Computed values

compound  space group  case  functional  remark  result
Ge7Si  Pmm2  +3% biaxial strain in the (100) plane, other dimensions held  GFN1-xTB (tight binding)  -  elastic strain energy 19.58 meV per atom; average in-plane stress (σxx + σyy)/2 (tensile > 0) 4.015 GPa
SnSi4Ge5  I-4  +2% uniaxial strain along [100], other dimensions held  PET-OMat-S (machine-learned potential)  -  elastic strain energy 3.282 meV per atom; axial stress under uniaxial loading (tensile positive) 2.259 GPa
As2S3  -  sheet, +2% uniaxial strain in its plane, at right angles to a shortest lattice vector, other dimensions held  PET-MAD-S 1.6 (machine-learned potential)  doubtful: it relaxed to a cell whose proportions differ from the given one's by over 8%  elastic strain energy 1.938 meV per atom; uniaxial membrane stress (negative in compression) 0.582 N/m
monoclinic Ga5Al3As2Sb6  Pm, monoclinic  uniaxial strain ∥ [010]: +1.6%  GGA-PBEsol  -  elastic strain energy 1.521 meV per atom; axial stress under uniaxial loading (tensile positive) 1.171 GPa
ZrCoH3  Cmcm  -1.5% biaxial strain in the (001) plane  MACE-MPA-0 (machine-learned potential)  -  elastic strain energy 3.322 meV per atom; average in-plane stress (σxx + σyy)/2 (tensile > 0) -4.623 GPa
rhombohedral Hg7ZnSe3Te5  R3m, rhombohedral  (0001) in-plane biaxial strain of +1.5%  GGA-PBEsol  -  elastic strain energy 3.367 meV per atom; average in-plane stress (σxx + σyy)/2 (tensile > 0) 1.143 GPa
tetragonal CuSn3O4  P4mm, tetragonal  (100)-plane biaxial strain: +4.5%, cell clamped out of plane  LDA  doubtful  elastic strain energy 21.14 meV per atom
trigonal K3NaCr2O8  P-3m1, trigonal  uniaxial strain ∥ [0001]: +2%  r²SCAN  -  elastic strain energy 1.259 meV per atom; axial stress under uniaxial loading (tensile positive) 1.440 GPa
Pb2ZrGeO6  Amm2  -3.6% biaxial strain in the (100) plane  GGA-PBE  -  elastic strain energy 11.84 meV per atom; average in-plane stress (σxx + σyy)/2 (tensile > 0) -4.116 GPa
monoclinic ordered Si1.5Ge0.5C  Cm, monoclinic  (001) in-plane biaxial strain of +0.75%  GFN1-xTB (tight binding)  -  elastic strain energy 1.293 meV per atom; average in-plane stress (σxx + σyy)/2 (tensile > 0) 1.911 GPa
orthorhombic ordered CdSe0.5Te0.5  Pmn2_1, orthorhombic  +4.5% shear deformation between [001] and [100]  GGA-PBEsol  -  elastic strain energy 2.359 meV per atom; σ_shear 0.537 GPa
trigonal ordered GaTe0.75S0.25  P3m1, trigonal  (0001) in-plane biaxial strain of -1%  PBE+D3(BJ)  -  elastic strain energy 1.766 meV per atom; average in-plane stress (σxx + σyy)/2 (tensile > 0) -0.940 GPa
39R-SiC  R3m, rhombohedral  uniaxial strain ∥ [0001]: +0.75%  CHGNet 0.3.0 (machine-learned potential)  -  elastic strain energy 0.326 meV per atom; axial stress under uniaxial loading (tensile positive) 1.444 GPa
trigonal InAlPSb  P3m1, trigonal  (10-10) in-plane biaxial strain of -1%  PET-OMat-S (machine-learned potential)  -  elastic strain energy 1.587 meV per atom; average in-plane stress (σxx + σyy)/2 (tensile > 0) -0.923 GPa
cubic Ni20B6Sn3  Fm-3m, cubic  uniaxially strained by +3% along [111], zero transverse strain  PET-OMat-S (machine-learned potential)  -  elastic strain energy 8.430 meV per atom; axial stress under uniaxial loading (tensile positive) 8.216 GPa
orthorhombic Hf2ZrNbO8  Amm2, orthorhombic  uniaxial strain ∥ [100]: -0.75%  GGA-PBEsol  -  elastic strain energy 0.531 meV per atom; axial stress under uniaxial loading (tensile positive) -1.935 GPa
orthorhombic ordered Sn0.5Ge0.5N  Ima2, orthorhombic  (001) in-plane biaxial strain of -2.25%  PET-OMAD-S (machine-learned potential)  -  elastic strain energy 10.78 meV per atom; average in-plane stress (σxx + σyy)/2 (tensile > 0) -5.740 GPa
trigonal MgCdSTe  P3m1, trigonal  (0001) in-plane biaxial strain of +3%  PW91  -  elastic strain energy 10.95 meV per atom; average in-plane stress (σxx + σyy)/2 (tensile > 0) 1.920 GPa
hexagonal ordered W0.5Mo0.5S2  P-6m2, hexagonal  uniaxially strained by +3.6% along [0001], zero transverse strain  PBE+D3(BJ)  -  elastic strain energy 3.291 meV per atom; axial stress under uniaxial loading (tensile positive) 1.696 GPa
L12 Pd3Sn  -  uniaxial strain ∥ [111]: +1%  GGA-PBEsol  -  elastic strain energy 0.992 meV per atom; axial stress under uniaxial loading (tensile positive) 2.131 GPa
orthorhombic FePtNi2  Pmmm, orthorhombic  (001) in-plane biaxial strain of -2.4%  PET-OMat-S (machine-learned potential)  -  elastic strain energy 13.61 meV per atom; average in-plane stress (σxx + σyy)/2 (tensile > 0) -5.173 GPa
tetragonal ordered In0.5Al0.5P  P-4m2, tetragonal  uniaxial strain ∥ [001]: -3%  GFN1-xTB (tight binding)  -  elastic strain energy 3.179 meV per atom; axial stress under uniaxial loading (tensile positive) -1.361 GPa
tetragonal FePtPd3Ni3  P-4m2, tetragonal  +0.75% shear deformation between [001] and [100]  SevenNet-0 (machine-learned potential)  -  elastic strain energy 0.162 meV per atom; σ_shear 0.513 GPa
t-Te  -  +0.75% shear deformation between [1-100] and [11-20]  LDA  -  elastic strain energy 0.125 meV per atom; σ_shear 0.166 GPa
trigonal InGa3Te2Se2  P3m1, trigonal  (0001) in-plane biaxial strain of -2.4%  SevenNet-0+D3(BJ) (machine-learned potential)  -  elastic strain energy 7.719 meV per atom; average in-plane stress (σxx + σyy)/2 (tensile > 0) -1.891 GPa
orthorhombic ordered Ta0.5Nb0.5P  Imm2, orthorhombic  (001) in-plane biaxial strain of +0.8%  GGA-PBE  -  elastic strain energy 2.424 meV per atom; average in-plane stress (σxx + σyy)/2 (tensile > 0) 3.051 GPa
cubic SnTe2  Fd-3m, cubic  (001) in-plane biaxial strain of +1.5%  PET-MAD-S 1.6 (machine-learned potential)  -  elastic strain energy 1.502 meV per atom; average in-plane stress (σxx + σyy)/2 (tensile > 0) 0.494 GPa
FePtPd2Ni4  Pmm2  -0.5% biaxial strain in the (010) plane  PET-OMat-S (machine-learned potential)  -  elastic strain energy 0.439 meV per atom; average in-plane stress (σxx + σyy)/2 (tensile > 0) -1.130 GPa
trigonal Pb2Bi2Se5  P-3m1, trigonal  (0001) in-plane biaxial strain of -1%  GFN1-xTB (tight binding)  -  elastic strain energy 1.373 meV per atom; average in-plane stress (σxx + σyy)/2 (tensile > 0) -0.832 GPa
monoclinic MgSiO3  C2/m, monoclinic  (100) in-plane biaxial strain of +3%  LDA  doubtful  elastic strain energy 18.41 meV per atom
rhombohedral Sc5Al2N7  R-3m, rhombohedral  uniaxial strain ∥ [0001]: -2%  PET-MAD-S 1.6 (machine-learned potential)  -  elastic strain energy 6.042 meV per atom; axial stress under uniaxial loading (tensile positive) -9.213 GPa
Ca3CdO4  Cmmm  -1.5% uniaxial strain along [100]  r²SCAN  -  elastic strain energy 1.868 meV per atom; axial stress under uniaxial loading (tensile positive) -2.765 GPa